Computed values

According to PBEsol, CrFe4 [C2/m] has a volume per atom of 10.9 A^3/atom.